Calculated properties

Crystal  System  Functional  Remark  Result
amorphous Ga-Zn oxide (Ga:Zn = 5:1)  Ga atom (neighbours O at 1.82, 1.90 and 1.93 Å; H at 1.54 Å; nearest metal Zn at 3.05 Å; 1.54 Å from the defect) at an O vacancy with one H 2.8 Å away (charge -1; as H on metal; the missing O was bonded to 3 Ga; the metals nearest to the vacant site are Ga at 1.5 Å, Ga at 1.6 Å, Ga at 2.3 Å, Ga at 2.9 Å and Ga at 3.1 Å)  LAK ΔSCF on r2SCAN geometries  not checked against measurements; a learned potential made the glass; metals trap two of the electrons; without the cell's charged background, about 0.2 eV higher per unit of positive charge  Ga 2p chemical shift in binding energy, referenced to the average of all Ga sites in the defect-free film -0.74 eV
non-crystalline Ga-Zn oxide of metal composition Ga:Zn = 2:1  Ga atom (with a share of the trapped electrons; neighbours O at 1.87, 1.90 and 1.96 Å; nearest metal Zn at 2.71 Å; 2.79 Å from the defect) at interstitial H (charge -1; as a hydroxyl; nearest metals Zn at 2.3 Å, Ga at 2.4 Å, Ga at 2.5 Å, Ga at 2.7 Å and Ga at 2.8 Å)  HSE06 ΔSCF on r2SCAN geometries  not checked against measurements; a learned potential made the glass; metals trap two of the electrons; includes a lasting rearrangement of the glass; without the cell's charged background, about 0.2 eV higher per unit of positive charge  Ga 2p chemical shift in binding energy, referenced to the average of all Ga sites in the defect-free film -0.27 eV
Al2O3 on In0.5Ga0.5As(001) (As-term.)  Ga atom (bonded to 1 O at 1.81 Å and 3 As at 2.55 to 2.65 Å; bonded to the added O; 2.0 Å into the In0.5Ga0.5As from the interface) at an As dangling bond (backed by one Al, one Ga and one In) with O in place of the As (charge 0; 0.7 Å into the In0.5Ga0.5As from the interface) in a stack  PBEsol ΔSCF on HSE06 geometries  atoms' shifts narrowly missed their lab check; one small model of the interface; the alloy is an ordered stand-in  shift in the gallium 2p core-electron binding energy from its mean inside the pristine In0.5Ga0.5As 0.23 eV; ΔE_init(Ga 2p) relative to the mean binding energy inside defect-free In0.5Ga0.5As -0.11 eV; screening contribution to the Ga 2p core-level shift, referenced to the average inside the In0.5Ga0.5As without the defect 0.34 eV
GaN(1-100)–SiO2 interface structure  Ga atom (bonded to 3 N at 1.85 to 1.88 Å; 2.3 Å from the defect's centre; 1.0 Å into the GaN from the interface) at a Ga dangling bond (backed by three N) with added H (charge +2; 0.3 Å into the amorphous SiO2 from the interface) in a stack  HSE06 ΔSCF  atoms' shifts narrowly missed their lab check; one small model of the interface; the passivant doesn't stay bonded at the defect; a bond of the stack has broken; the defect has rebonded away from its first site  Ga 2p chemical shift relative to the same atom in the absence of the defect 2.62 eV
non-crystalline Ga-Zn oxide of metal composition Ga:Zn = 1:5  Ga atom (neighbours O at 1.84, 1.85 and 1.86 Å; H at 1.62 Å; nearest metal Zn at 3.02 Å; 1.62 Å from the defect) at an O vacancy holding two H (charge +2; as one H on metal and a hydroxyl; the missing O was bonded to 2 Ga and 1 Zn; nearest metals Ga at 1.7 Å, Zn at 2.0 Å, Ga at 2.9 Å, Zn at 3.0 Å and Ga at 3.3 Å)  HSE06 ΔSCF on r2SCAN geometries  not checked against measurements; a learned potential made the glass; without the cell's charged background, about 0.2 eV higher per unit of positive charge  Ga 2p chemical shift in binding energy, referenced to the average of all Ga sites in the defect-free film 0.46 eV
amorphous In-Ga-Zn-O (In:Ga:Zn = 1:4:1)  Ga atom (neighbours O at 1.84, 1.87 and 1.93 Å; H at 1.58 Å; nearest metal In at 3.05 Å; 1.58 Å from the defect) at an O vacancy holding one H (charge +1; as H on metal; the missing O was bonded to 1 In, 2 Ga and 1 Zn; nearest metals Ga at 1.8 Å, In at 2.3 Å, Ga at 2.8 Å, Zn at 2.9 Å and Zn at 3.2 Å)  r2SCAN ΔSCF  not checked against measurements; a learned potential made the glass; without the cell's charged background, about 0.2 eV higher per unit of positive charge  Ga 2p chemical shift in binding energy, referenced to the average of all Ga sites in the defect-free film 0.53 eV
non-crystalline In-Ga oxide of metal composition In:Ga = 2:1  Ga atom (neighbours O at 1.83, 1.91 and 1.92 Å; H at 1.53 Å; nearest metal Ga at 3.16 Å; 1.53 Å from the defect) at an O vacancy with one H 4.1 Å away (charge -1; as H on metal; the missing O was bonded to 1 In and 2 Ga; the metals nearest to the vacant site are In at 1.6 Å, In at 1.6 Å, In at 2.9 Å, In at 3.2 Å and Ga at 3.5 Å)  LAK ΔSCF on r2SCAN geometries  not checked against measurements; a learned potential made the glass; metals trap two of the electrons, and in HSE06 such forms are almost never as stable as charge +1; without the cell's charged background, about 0.2 eV higher per unit of positive charge  Ga 2p chemical shift in binding energy, referenced to the average of all Ga sites in the defect-free film -0.36 eV
non-crystalline In-Ga oxide of metal composition In:Ga = 1:2  Ga atom (neighbours O at 1.79, 1.83 and 1.88 Å; H at 1.65 Å; nearest metal Ga at 2.96 Å; 1.65 Å from the defect) at an O vacancy holding two H (charge +2; as one H on metal and a hydroxyl; the missing O was bonded to 2 Ga; nearest metals Ga at 1.8 Å, Ga at 2.0 Å, Ga at 2.7 Å, In at 3.3 Å and In at 3.5 Å)  LAK ΔSCF on r2SCAN geometries  not checked against measurements; a learned potential made the glass; without the cell's charged background, about 0.2 eV higher per unit of positive charge  Ga 2p chemical shift in binding energy, referenced to the average of all Ga sites in the defect-free film 0.52 eV
amorphous In-Ga-Zn-O (In:Ga:Zn = 2:3:1)  Ga atom (with a share of the trapped electrons; neighbours O at 1.89, 1.91 and 1.96 Å; nearest metal Ga at 2.49 Å; 2.65 Å from the defect) at interstitial H (charge -1; as a hydroxyl; nearest metals In at 2.3 Å, Ga at 2.5 Å, Ga at 2.6 Å, Ga at 2.7 Å and Zn at 3.0 Å)  HSE06 ΔSCF on r2SCAN geometries  not checked against measurements; a learned potential made the glass; metals trap two of the electrons, and in HSE06 such forms are almost never as stable as charge +1; includes a lasting rearrangement of the glass; without the cell's charged background, about 0.2 eV higher per unit of positive charge  Ga 2p chemical shift in binding energy, referenced to the average of all Ga sites in the defect-free film -0.43 eV
amorphous In-Ga oxide (In:Ga = 1:5)  Ga atom (neighbours O at 1.86, 1.89 and 1.90 Å; H at 1.54 Å; nearest metal Ga at 3.09 Å; 1.54 Å from the defect) at an O vacancy holding one H (charge -1; as H on metal; the missing O was bonded to 3 Ga; nearest metals Ga at 1.7 Å, Ga at 1.8 Å, Ga at 2.2 Å, In at 3.2 Å and Ga at 3.4 Å)  HSE06 ΔSCF on r2SCAN geometries  not checked against measurements; a learned potential made the glass; metals trap two of the electrons, and in HSE06 such forms are almost never as stable as charge +1; without the cell's charged background, about 0.2 eV higher per unit of positive charge  Ga 2p chemical shift in binding energy, referenced to the average of all Ga sites in the defect-free film 0.26 eV
amorphous In-Ga-Zn-O (In:Ga:Zn = 3:2:1)  Ga atom (with a share of the trapped electrons; neighbours O at 1.90 and 1.90 Å; nearest metal Zn at 2.55 Å; 2.42 Å from the defect) at an O vacancy holding one H (charge -1; as H on metal; the missing O was bonded to 2 In and 1 Ga; nearest metals In at 1.9 Å, In at 2.1 Å, Ga at 2.4 Å, Ga at 3.3 Å and Ga at 3.4 Å)  LAK ΔSCF on r2SCAN geometries  not checked against measurements; a learned potential made the glass; it may ionize in a larger cell; metals trap two of the electrons, and in HSE06 such forms are almost never as stable as charge +1; without the cell's charged background, about 0.2 eV higher per unit of positive charge  Ga 2p chemical shift in binding energy, referenced to the average of all Ga sites in the defect-free film -0.40 eV
glassy InGaZnO4  nearest metal to an H on metal at interstitial H (charge -1)  LAK ΔSCF on r2SCAN geometries  not checked against measurements; a learned potential made the glass; without the cell's charged background, about 0.2 eV higher per unit of positive charge; some sites aren't minima in HSE06; some sites include a lasting rearrangement of the glass; most sites probably have a lower form  ΔE_B(Ga 2p) relative to the Ga average in the defect-free film (mean of 18 sites where the atom is Ga) -0.17 eV; minimum Ga 2p core-level shift (CLS) across 18 Ga sites, referenced to the mean Ga binding energy in the defect-free film -0.49 eV; ΔBE(Ga 2p) relative to the Ga mean in the defect-free film (max of 18 Ga sites) 0.48 eV; Ga 2p core-level binding energy shift relative to the Ga average in the defect-free film, averaged over the 8 sites bonded to 4 O and 1 H -0.21 eV
non-crystalline In-Ga oxide of metal composition In:Ga = 1:1  Ga atom (neighbours O at 1.84, 1.85, 1.90 and 2.11 Å; H at 1.76 Å; nearest metal Ga at 2.88 Å; 1.76 Å from the defect) at interstitial H (charge -1; as H on metal; nearest metals Ga at 1.8 Å, In at 1.9 Å, In at 3.0 Å, In at 3.6 Å and In at 3.7 Å)  LAK ΔSCF on r2SCAN geometries  not checked against measurements; a learned potential made the glass; usually not the lowest form at this charge; includes a lasting rearrangement of the glass; without the cell's charged background, about 0.2 eV higher per unit of positive charge  Ga 2p chemical shift in binding energy, referenced to the average of all Ga sites in the defect-free film 0.07 eV
glassy Ga2O3  Ga atom (with a share of the trapped electrons; neighbours O at 1.93, 1.99, 2.00 and 2.01 Å; nearest metal Ga at 2.54 Å; 2.54 Å from the defect) at interstitial H (charge -1; as a hydroxyl; nearest metals Ga at 2.4 Å, Ga at 2.5 Å, Ga at 2.7 Å, Ga at 2.7 Å and Ga at 2.8 Å)  r2SCAN ΔSCF  not checked against measurements; a learned potential made the glass; metals trap two of the electrons; without the cell's charged background, about 0.2 eV higher per unit of positive charge  Ga 2p chemical shift in binding energy, referenced to the average of all Ga sites in the defect-free film -0.50 eV
amorphous In-Ga-Zn-O (In:Ga:Zn = 1:2:1)  Ga atom (neighbours O at 1.89, 1.90, 1.93 and 2.25 Å; H at 1.62 Å; nearest metal Zn at 2.91 Å; 1.62 Å from the defect) at an O vacancy holding two H (charge 0; as two H on metals; the missing O was bonded to 2 Ga and 1 Zn; nearest metals Ga at 1.7 Å, Zn at 2.6 Å, Ga at 2.6 Å, Ga at 3.1 Å and Ga at 3.1 Å)  LAK ΔSCF on r2SCAN geometries  not checked against measurements; a learned potential made the glass; includes a lasting rearrangement of the glass  Ga 2p chemical shift in binding energy, referenced to the average of all Ga sites in the defect-free film -0.01 eV